r2SCAN meta-GGA predicts that Nb3Se4 (niobium selenide) in P63/m has a square root of the c-axis mean-square displacement (MSD) of Nb at 298 K of 0.073 Å, a Nb RMS displacement ⊥ c at 298 K of 0.069 Å, a square root of the c-axis mean-square displacement (MSD) of Se at 298 K of 0.071 Å and a Se RMS displacement ⊥ c at 298 K of 0.077 Å.
r2SCAN+U predicts that Ca5VO6 (calcium vanadium oxide) in C2/m has a u_rms(O) along a at 298 K of 0.075 Å, an rms displacement of O along the b axis at 298 K of 0.075 Å and a square root of the c-axis mean-square displacement (MSD) of O at 298 K of 0.075 Å.
r2SCAN meta-GGA gives YCoGe in Pnma a u_rms(Y) along a at 298 K of 0.072 Å, an rms displacement of Y along the b axis at 298 K of 0.073 Å, a square root of the c-axis mean-square displacement (MSD) of Y at 298 K of 0.075 Å, a u_rms(Co) along a at 298 K of 0.086 Å, an rms displacement of Co along the b axis at 298 K of 0.076 Å and a square root of the c-axis mean-square displacement (MSD) of Co at 298 K of 0.079 Å.
r2SCAN+rVV10 predicts that scandium oxide bromide (ScOBr) in Pmmn has a u_rms(Sc) along a at 298 K of 0.072 Å, an rms displacement of Sc along the b axis at 298 K of 0.071 Å, a square root of the c-axis mean-square displacement (MSD) of Sc at 298 K of 0.102 Å, a u_rms(O) along a at 298 K of 0.076 Å, an rms displacement of O along the b axis at 298 K of 0.070 Å and a square root of the c-axis mean-square displacement (MSD) of O at 298 K of 0.110 Å.
r2SCAN meta-GGA gives CaMoN3 (calcium molybdenum nitride) in C2/m a u_rms(N) along a at 298 K of 0.087 Å, an rms displacement of N along the b axis at 298 K of 0.087 Å and a square root of the c-axis mean-square displacement (MSD) of N at 298 K of 0.081 Å.
r2SCAN+rVV10 gives Rb2NaPaTe4 (rubidium sodium protactinium telluride) in P2/m a u_rms(Pa) along a at 298 K of 0.109 Å, an rms displacement of Pa along the b axis at 298 K of 0.093 Å, a square root of the c-axis mean-square displacement (MSD) of Pa at 298 K of 0.103 Å, a u_rms(Te) along a at 298 K of 0.127 Å, an rms displacement of Te along the b axis at 298 K of 0.125 Å and a square root of the c-axis mean-square displacement (MSD) of Te at 298 K of 0.122 Å.
r2SCAN+U predicts that sodium cobalt(II) phosphate (NaCoPO4) in P21/c has a u_rms(P) along a at 298 K of 0.098 Å, an rms displacement of P along the b axis at 298 K of 0.096 Å, a square root of the c-axis mean-square displacement (MSD) of P at 298 K of 0.087 Å, a u_rms(O) along a at 298 K of 0.136 Å, an rms displacement of O along the b axis at 298 K of 0.133 Å and a square root of the c-axis mean-square displacement (MSD) of O at 298 K of 0.118 Å.
r2SCAN+U gives Sc2Ti4O9 (scandium titanium oxide) in Cc a u_rms(Sc) along a at 298 K of 0.065 Å, an rms displacement of Sc along the b axis at 298 K of 0.065 Å, a square root of the c-axis mean-square displacement (MSD) of Sc at 298 K of 0.065 Å, a u_rms(Ti) along a at 298 K of 0.063 Å, an rms displacement of Ti along the b axis at 298 K of 0.063 Å and a square root of the c-axis mean-square displacement (MSD) of Ti at 298 K of 0.065 Å.
r2SCAN meta-GGA predicts that ErAsTe in Pnma has a u_rms(Er) along a at 298 K of 0.078 Å, an rms displacement of Er along the b axis at 298 K of 0.076 Å, a square root of the c-axis mean-square displacement (MSD) of Er at 298 K of 0.084 Å, a u_rms(As) along a at 298 K of 0.087 Å, an rms displacement of As along the b axis at 298 K of 0.082 Å and a square root of the c-axis mean-square displacement (MSD) of As at 298 K of 0.079 Å.
r2SCAN+rVV10 gives Ba2CaAl2P4 (barium calcium aluminum phosphide) in C2/m a u_rms(Al) along a at 298 K of 0.088 Å, an rms displacement of Al along the b axis at 298 K of 0.086 Å, a square root of the c-axis mean-square displacement (MSD) of Al at 298 K of 0.095 Å, a u_rms(P) along a at 298 K of 0.091 Å, an rms displacement of P along the b axis at 298 K of 0.087 Å and a square root of the c-axis mean-square displacement (MSD) of P at 298 K of 0.090 Å.
r2SCAN+U gives FeHfSbO6 in P42nm a square root of the c-axis mean-square displacement (MSD) of Fe at 298 K of 0.056 Å, a Fe RMS displacement ⊥ c at 298 K of 0.068 Å, a square root of the c-axis mean-square displacement (MSD) of Hf at 298 K of 0.052 Å, a Hf RMS displacement ⊥ c at 298 K of 0.063 Å, a square root of the c-axis mean-square displacement (MSD) of Sb at 298 K of 0.048 Å and a Sb RMS displacement ⊥ c at 298 K of 0.053 Å.
r2SCAN meta-GGA predicts that ThNF in R-3m has a square root of the c-axis mean-square displacement (MSD) of Th at 298 K of 0.059 Å, a Th RMS displacement ⊥ c at 298 K of 0.058 Å, a square root of the c-axis mean-square displacement (MSD) of N at 298 K of 0.075 Å, a N RMS displacement ⊥ c at 298 K of 0.073 Å, a square root of the c-axis mean-square displacement (MSD) of F at 298 K of 0.090 Å and a F RMS displacement ⊥ c at 298 K of 0.094 Å.